Formula; Space group; System; Method; Remark; Dissolution energy at saturation [eV]; Volume change ΔV [Å³ per solute atom]
V₃GeC; #63; dilute Mo dopant; r²SCAN; it replaces V; 0.53; 2.6